Calculated properties

compound; space group; method; result
Mn₂Rh₅GeB₂; P4/mbm, no. 127; r2SCAN meta-GGA; average volume per atom 12.5 Å^3/atom
Ti₂RhCu₃; Fddd, no. 70; r2SCAN meta-GGA; "partial DOS of Ti 3d states at EF per eV and Ti atom 1.32; partial DOS of Rh 4d states at EF per eV and Rh atom 0.33; partial DOS of Cu 3d states at EF per eV and Cu atom 0.13"
AgI₂Br; P2₁/c, no. 14; r2SCAN+rVV10; formation enthalpy -0.17 eV/atom
Ba2CaCu3O6; P4/mmm; r2SCAN+U; "dNN(Cu–O) 1.77 Å; dNN(Ca–O) 2.47 Å; dNN(Ba–O) 2.79 Å"
Hf3VZn8; R3m; r2SCAN meta-GGA; "DOS at EF with SOC 0.33 per eV per atom; cohesive energy including spin-orbit coupling 3.13 eV/atom"
MgMnV4O12; P1; r2SCAN+U; "VB effective density of states at room temperature 1.9e+20 cm^-3; VB1–VB2 splitting in the spin channel of the VBM 0.38 eV; ΔE to VB top of opposite spin 1.34 eV"
PuSn2Sb; P4/mmm; r2SCAN+rVV10; "Drude plasma energy ħΩ_p 4.76 eV; root mean square (RMS) electron velocity on the Fermi surface 5.94 ×10⁵ m/s; product of electrical resistivity ρ and carrier mean free path λ 15.0 ×10⁻¹⁶ Ω m²; lowest free-carrier plasma energy 4.73 eV; plasma frequency along the direction where it is highest 4.83 eV; ρλ along the most favorable axis 14.7 ×10⁻¹⁶ Ω m²"
Ca2ZrIr4Ga3; P-4m2; r2SCAN meta-GGA; DOS at EF with SOC 0.54 per eV per atom
Ca₅P₄; Cmce, no. 64; r2SCAN meta-GGA; "ratio of bulk to shear moduli (K/G) 1.60; longitudinal wave velocity 6.30 km/s; shear sound velocity 3.68 km/s; mean sound speed 4.08 km/s; Debye temperature θD 425 K; minimum lattice thermal conductivity 0.93 W/(m·K)"
Ba₆Pd₂Ag; P3̄1m, no. 162; r2SCAN meta-GGA; "Drude plasma energy ħΩ_p 2.15 eV; root mean square (RMS) electron velocity on the Fermi surface 3.80 ×10⁵ m/s; product of electrical resistivity ρ and carrier mean free path λ 42.4 ×10⁻¹⁶ Ω m²; lowest free-carrier plasma energy 2.04 eV; plasma frequency along the direction where it is highest 2.34 eV; ρλ along the most favorable axis 34.0 ×10⁻¹⁶ Ω m²"
CuAlSnSe4; I-4; r2SCAN+rVV10; "hole eff. mass (ab plane) 1.1 m_0; hole effective mass along the c axis 0.92 m_0"
BaCu₅AgP₂; P4/mmm, no. 123; r2SCAN meta-GGA; density of states at the Fermi energy 0.21 per eV per atom
C18H28N4O8; P-1; r2SCAN+rVV10 shifted to the HSE06 gap; "refractive index extrapolated to infinite wavelength 1.60; clamped-ion dielectric permittivity ε(∞) 2.57; index of refraction at 589 nm 1.62; zero-frequency electronic birefringence Δn(0) 0.206; 589 nm birefringence 0.218; Abbe no. 48"
Fe₂Cr₃O₁₂; P2₁/c, no. 14; r2SCAN+U; VB1–VB2 splitting in the spin channel of the VBM 0.00 eV
Cu₃In₃SiSe₈; P4̄, no. 81; r2SCAN+rVV10 shifted to the HSE06 gap; "no(589 nm) 3.16; index of refraction along c at a wavelength of 589 nm 3.12"
Tl₄US₄; C2/m, no. 12; r2SCAN+rVV10; "⟨V_Bader⟩(Tl) 30.1 Å³; ⟨V_Bader⟩(U) 19.8 Å³; ⟨V_Bader⟩(S) 27.5 Å³"